Calculated properties

orthorhombic CuLi₄NCl₂ [Immm] by PET-MAD-S 1.6 (machine-learned potential) => formation energy -1.22 eV per atom